ordered Hf₀.₅Zr₀.₅O₂ (Pc), Ag_Hf, net spin moment: 2 μB for charge +1, 1 μB for charge 0, metastable defect configuration for charge 0
functional: DFT-r2SCAN
remark: the same atoms are lower as another defect; the spin is unsure; one charge would lose its carrier to a band; the host itself traps this carrier about as well; this method missed its lab check
transition level above valence band (+1/0): -0.08 eV
transition level below conduction band (+1/0): 4.55 eV